## CrB₄ (Pnnm, No. 58), geometry optimized at the r²SCAN level, axis convention c < a < b
LAK results
average Fermi velocity: 4.64 ×10⁵ m/s

## BiPtTe (P213), r2SCAN structure
r2SCAN+SOC results
remark: without dispersion, so weakly bound layers or chains may lie too far apart
average Fermi velocity: 5.37 ×10⁵ m/s

## Re₃As₇ (Im3̄m, No. 229), geometry optimized at the r²SCAN level
PBEsol results
average Fermi velocity: 2.00 ×10⁵ m/s

## PdGa5 (I4/mcm), r2SCAN structure
r2SCAN+SOC results
average Fermi velocity: 9.91 ×10⁵ m/s

## Lu₃Ru₂Ge₃ (Cmcm, No. 63), r2SCAN-relaxed structure, a < b < c
r2SCAN+SOC results
average Fermi velocity: 3.50 ×10⁵ m/s

## W₂NiP₃ (C2/m, No. 12), r²SCAN geometry, b < c < a setting
PBEsol results
average Fermi velocity: 3.45 ×10⁵ m/s

## delta-ZrH₂ (Fm3̄m, No. 225), geometry optimized at the r²SCAN level
PBEsol results
remark: the lattice has imaginary phonons at 295 K in one or more functionals
average Fermi velocity: 2.77 ×10⁵ m/s

## NbRh (Pmma, No. 51), r²SCAN geometry, b < c < a setting
HSE06 results
average Fermi velocity: 5.72 ×10⁵ m/s

## Sc₃OsC₄ (C2/m, No. 12), r²SCAN geometry, b < c < a setting
r2SCAN+SOC results
average Fermi velocity: 4.43 ×10⁵ m/s

## Sr3In4Pb (Cmcm), r2SCAN structure, axes a < b < c
HSE06 results
average Fermi velocity: 5.69 ×10⁵ m/s

## LaPt (Cmcm, No. 63), r2SCAN cell and atomic positions, with b > c > a
r²SCAN results
average Fermi velocity: 6.39 ×10⁵ m/s

## BaAl2Ge2 (Pnma), r2SCAN structure, axes b < a < c
r²SCAN results
remark: its Fermi surface is small, so slight doping could change this greatly
average Fermi velocity: 3.40 ×10⁵ m/s

## MgAg₂In (Fm3̄m, No. 225), geometry optimized at the r²SCAN level
r²SCAN results
remark: the lattice has imaginary phonons at 295 K in one or more functionals
average Fermi velocity: 14.7 ×10⁵ m/s

## Zr₂CuGe₄ (Cmcm, No. 63), geometry optimized at the r²SCAN level, axis convention c < a < b
r²SCAN results
average Fermi velocity: 5.90 ×10⁵ m/s

## BaZnGe (P6₃/mmc, No. 194), geometry optimized at the r²SCAN level
LAK results
average Fermi velocity: 4.95 ×10⁵ m/s

## CaPtP (Pmc2₁, No. 26), r2SCAN cell and atomic positions, with b > c > a
r²SCAN results
remark: its Fermi surface is small, so slight doping could change this greatly; it has a gap, or nearly one, in some functional, so may be no metal
average Fermi velocity: 2.07 ×10⁵ m/s

## LiNi2Si (Fm-3m), r2SCAN structure
PBEsol results
average Fermi velocity: 6.16 ×10⁵ m/s

## MgZn2-type Na₂Ba, geometry optimized at the r²SCAN level
r²SCAN results
remark: a lower, magnetic state may exist
average Fermi velocity: 3.75 ×10⁵ m/s

## ZrAl3-type Pd₃Tl, geometry optimized at the r²SCAN level
r²SCAN results
average Fermi velocity: 5.58 ×10⁵ m/s

## LuCu2Si2 (I4/mmm), r2SCAN structure
HSE06 results
average Fermi velocity: 10.2 ×10⁵ m/s

## Lu₃TlC (Pm3̄m, No. 221), geometry optimized at the r²SCAN level
r²SCAN results
remark: its Fermi surface is small, so slight doping could change this greatly
average Fermi velocity: 3.85 ×10⁵ m/s

## HfAu (P4/nmm, No. 129), geometry optimized at the r²SCAN level
HSE06 results
average Fermi velocity: 6.89 ×10⁵ m/s

## Ni3Bi2S2 (C2/m), r2SCAN structure, axes c < b < a
LAK results
average Fermi velocity: 6.35 ×10⁵ m/s

## CsAgCl3 (I4/mmm), r2SCAN structure
HSE06 results
remark: without dispersion, so weakly bound layers or chains may lie too far apart
average Fermi velocity: 5.62 ×10⁵ m/s